Formula	Symmetry	Case	Theory	Remark	Surface energy [J/m^2]
Ta2RuN3(10-10) slab	P-62m	4.4 Å film	HSE06 hybrid DFT	doubtful: it includes the strain energy of another functional's geometry	3.47
La2IrPd	Fm-3m	(110) surface, 10.1 Å film	SOGGA	doubtful: it includes the strain energy of another functional's geometry	0.88
La3Cu2Zn7(100) slab	C2/m	8.8 Å film	r2SCAN+SOC	doubtful: it includes the strain energy of another functional's geometry	0.98
Ba2Pt3Zn6(10-10) slab	P-62m	20.3 Å film	r2SCAN+SOC	doubtful: it includes the strain energy of another functional's geometry	0.71
La2Ir2Cu	Immm	(100) surface, 4.3 Å film	HSE06 hybrid DFT	doubtful: it includes the strain energy of another functional's geometry	0.96
Ti5Co4Cu	P4/mmm	(110) surface, 6.2 Å film	DFT (PBEsol)	-	1.98
Al2VO5(001) slab	Cmcm	4.8 Å film	r2SCAN+D3(BJ)-ATM	doubtful: it includes the strain energy of another functional's geometry	1.84
ScMn2Ga4(101) slab	I4/mmm	11.9 Å film	SOGGA	doubtful: it includes the strain energy of another functional's geometry	1.69